DFT results

| Crystal | Symmetry | Theory | Result |
|---|---|---|---|
| CuC8H16S4I | I4 | hybrid DFT (HSE06) | calculated electronic band gap 3.9 eV |
| CuIn2Ga8 | P4/mmm | DFT (r2SCAN) | 450 nm reflectance 85 %; 550 nm reflectance 84 %; 633 nm reflectance 86 %; 650 nm reflectance 86 % |
| BaNbVO6 | P3 | DFT (r2SCAN) | conduction-band effective mass parallel to the ab plane 10 mₑ; me*[001] 34 mₑ |
| Cr3(P2O7)2 | P-1 | r2SCAN+U | 11 component of the elastic stiffness tensor in Voigt notation 172 GPa; 12 component of the elastic stiffness tensor in Voigt notation 51.8 GPa; 13 component of the elastic stiffness tensor in Voigt notation 65.4 GPa; 22 component of the elastic stiffness tensor in Voigt notation 110 GPa; 23 component of the elastic stiffness tensor in Voigt notation 62.4 GPa; 33 component of the elastic stiffness tensor in Voigt notation 233 GPa |
| Ti13Sn3 | Amm2 | DFT (r2SCAN) | PDOS(EF) of titanium 3d orbitals per eV per atom of Ti 0.73; PDOS(EF) of tin 5s orbitals per eV per atom of Sn 0.007; PDOS(EF) of tin 5p orbitals per eV per atom of Sn 0.13 |
| KIn(C2O4)2·4H2O | I41/a | r2SCAN+rVV10 | avg. Bader vol. (K) 19.0 Å³; avg. Bader vol. (In) 11.1 Å³; avg. Bader vol. (H) 2.0 Å³; avg. Bader vol. (C) 5.3 Å³; avg. Bader vol. (O) 16.6 Å³ |
| BaErAgSe3 | Cmcm | r2SCAN+rVV10 | 44 component of the elastic stiffness tensor in Voigt notation 16.9 GPa; 55 component of the elastic stiffness tensor in Voigt notation 27.9 GPa; 66 component of the elastic stiffness tensor in Voigt notation 39.1 GPa |
| ZrS2Br2 | P-1 | r2SCAN+rVV10 | V/N 26 Å3/atom |
| Rb3PbPu3S8 | R-3m | r2SCAN+rVV10 | plasma frequency ωp 0.24 eV; Fermi velocity vF (rms) 0.34 ×10⁵ m/s; bulk resistivity × electron mean free path 369 ×10⁻¹⁶ Ω m²; lowest free-carrier plasma energy 0.03 eV; plasma frequency along the direction where it is highest 0.29 eV; resistivity × MFP along the best axis 248 ×10⁻¹⁶ Ω m² |
| Sc2RuCu | P4/mmm | DFT (r2SCAN) | density of electronic states at εF 0.51 per eV per atom |
| LaPdAg | P-62m | DFT (r2SCAN) | plasma frequency ωp 3.54 eV; Fermi velocity vF (rms) 4.51 ×10⁵ m/s; bulk resistivity × electron mean free path 19.0 ×10⁻¹⁶ Ω m²; lowest free-carrier plasma energy 3.42 eV; plasma frequency along the direction where it is highest 3.76 eV; resistivity × MFP along the best axis 17.3 ×10⁻¹⁶ Ω m² |
| TlVBr4 | C2/m | r2SCAN+U+rVV10 | me*[001] 0.95 mₑ; electron mass parallel to the b-axis 6.1 mₑ |
| C16H12FNO3 | P-1 | r2SCAN+rVV10 | E_form -0.2 eV per atom |
| ZrMnAu6 | C2/m | DFT (r2SCAN) | V/N 18 Å3/atom |
| Hf2Mo3Cr | R-3m | DFT (r2SCAN) | density of electronic states at εF 0.58 per eV per atom |
| Nd4Si3S12 | R3c | r2SCAN shifted to the HSE06 gap | n(E ⊥ c) at 589 nm 2.59; refractive index along the c axis at 589 nm 2.60 |
| Ti2Se | C2/m | DFT (r2SCAN) | density of electronic states at εF 0.59 per eV per atom |
| Ca3Pd4Zn2 | C2/m | DFT (r2SCAN) | worst-axis resistivity scaling figure of merit ρ0 × λ 22.8 ×10⁻¹⁶ Ω m² |
| TbErI6 | C2 | r2SCAN+rVV10 | electron mass parallel to the b-axis 0.58 mₑ; electron mass 10° off the [101] direction 0.72 mₑ; electron mass 10° off the [10−1] direction 1.5 mₑ |
| Pd9In2Sb | P4/mmm | DFT (r2SCAN) | average interband dielectric loss factor ε″ over the 800–2500 nm band 42 |
| RbThSe2Cl | P21/m | r2SCAN+rVV10 | V/N 35 Å3/atom |
| Sr2MgPaS5 | Cmc21 | DFT (r2SCAN) | me*[001] 0.70 mₑ; electron effective mass along the a axis 1.9 mₑ; electron mass parallel to the b-axis 2.6 mₑ |
| ordered AuIn0.5Al0.5 | R-3m | DFT (r2SCAN) | unscreened Drude plasma energy 7.84 eV; smallest principal Drude plasma energy ħω_p 7.53 eV; ħω of the lowest plasmon 12.48 eV; Q_LSP (−ε′/ε″) at 633 nm 1.2; solar absorptance αs (opaque) 19 %; fraction of daylight transmitted by a 10-nm-thick film 19 % |
| ZrMn6Ge6 | P6/mmm | DFT (r2SCAN) | unscreened Drude plasma energy 1.63 eV; smallest principal Drude plasma energy ħω_p 1.47 eV; ħω of the lowest plasmon 19.16 eV; solar absorptance αs (opaque) 45 %; fraction of daylight transmitted by a 10-nm-thick film 23 %; hyperbolic bandwidth 0.00 eV |